Crystal	Space group	System	lab value	Theory	Remark	Debye temperature derived from elastic moduli [K]
wurtzite GaP	P63mc	-	GaP (cubic, F-43m): Debye temperature 445 K (300 K)	GGA-PBE	-	426.1
AgBr	F-43m	-	AgBr (Fm-3m): Debye temperature 140 K (calorimetric, fit at T near theta/2)	PET-OMAD-S (machine-learned potential)	-	97.47
triclinic O5SbTa	P1	ordering with P1 symmetry, 67% of pairs unlike	-	MACE-MPA-0 (machine-learned potential)	-	489.8
trigonal Mg3SSeTe	P3m1	-	-	GGA-PBEsol	-	232.3
Ba2SbF	P4/mmm	-	-	RPBE	-	208.8
hexagonal NSc	P6_3/mmc	starting from the P63/mmc structure	NSc (Fm-3m): Debye temperature 721 K	MACE-MPA-0 (machine-learned potential)	-	658.0
rhombohedral C3Si7	R3m	-	-	GFN1-xTB (tight binding)	doubtful: it relaxed to a cell whose proportions differ from the given one's by over 8%	704.2
orthorhombic ordered TaAs0.5P0.5	Imm2	-	-	GGA-PBEsol	-	402.9
WSnS4	Imma	-	-	GGA-PBEsol	-	252.1
tetragonal CdMnTe2	P4/mmm	-	-	SevenNet-l3i5 (machine-learned potential)	not the ground state	205.0
SnSi3C2Ge2	Cm	-	-	PET-OMat-S (machine-learned potential)	-	497.1
rock-salt MnTe	Fm-3m	-	MnTe (hexagonal, P63/mmc): Debye temperature 160 K	GGA-PBE	not the ground state	243.7